{"compound": "polar orthorhombic (Pca21) ZrO2 with Ni on 3.12% of the cation sites and compensating vacancies on 1.56% of the O sites", "system": "stress-free, one quasi-random Zr31NiO63 cell, single domain, axis 1 the long one and 3 along the polarization as counted from fluorite", "method": "DFT-HSE06", "remark": "not checked against measurements", "second-order elastic constant C11 [GPa]": 331, "second-order elastic constant C22 [GPa]": 387, "second-order elastic constant C33 [GPa]": 388, "second-order elastic constant C23 [GPa]": 129, "second-order elastic constant C13 [GPa]": 98, "second-order elastic constant C12 [GPa]": 127}